First-principles data

[DFT-r2SCAN] InGaZnO4 (R3m) with [Hf_Ga] = 4.9×10²⁰ cm⁻³ (4% of all Ga sites), periodically doped crystal, Ga and Zn segregated by layer, neutral dopants, cell held at the pristine r2SCAN size and shape, no spin-orbit interaction (remark: not checked against measurements): EF relative to the CB edge (undoped host, rigid bands, equal number of added electrons) = 0.788 eV, DOS(EF) of the pristine host under equivalent rigid-band electron doping = 1.1e+21 per eV per cm³
[HSE06 on r2SCAN geometries] Fd-3m Ge_(1−x)Sb_x with x = 1.85% (8.1×10²⁰ substitutional Sb atoms per cm³), periodic dopants in charge state q = 0, undoped lattice parameters from r2SCAN, w/o SOC, CB edge taken as Ec(L) (remark: not checked against measurements; the sampled k-points may miss some valleys): EF relative to the CB edge (undoped host, equal number of excess electrons, jellium countercharge) = 0.435 eV
[HSE06 on r2SCAN geometries] Hf-doped In2O3 (Ia-3, 6.25% of In sites substituted, 1.9×10²¹ cm⁻³), dopants: neutral and periodic, site neighbors: 6 O, lattice: undoped r2SCAN, site symmetry: 2, SOC: off (remark: not checked against measurements; another form is close in energy, and other methods may prefer it): Fermi level relative to the conduction band minimum = 1.670 eV
[DFT-r2SCAN] phosphorus-doped SnO2 (space group P42/mnm) with 4.17% of the tin substituted (1.1×10²¹ dopant atoms/cm³), periodic dopants in the neutral charge state, lattice vectors of the r2SCAN-relaxed undoped host, spin-orbit effects omitted (remark: not checked against measurements): Fermi level relative to the conduction band minimum = 1.318 eV